DFT results

When As4 Ge1 O2 Si3 (No. 1) is calculated with DFT (PBEsol), the volume is 20.0 Å³ per atom.

When a Ga atom occupying a Zn lattice site (site 1 of 2) in magnesium zinc oxide (MgZnO2) (No. 40) (1 in 8) is calculated with DFT (LDA), the calculated widest gap near the Fermi level is 1.520 eV and the calculated gap between filled and empty levels is 0.000 eV. Experiment gives Mg0.5Zn0.5O (alloy) a band gap of 4.5 eV (film).

We ran PBE+D3(BJ) on a nanosheet of Sb2 Se2 Te1 (No. 160) (2 layers) and found that its mean distance to the nearest neighbour is 2.908 Å, its height between the outermost atoms is 16.58 Å and its mean spacing of the layers is 9.619 Å.

When intermetallic NaAu3 (No. 225) is calculated with DFT (r2SCAN) (remark: doubtful: the cell and its end members may not have kept one structure), the energy of mixing from Au and Na in the Im-3m structure is -179.0 meV/atom.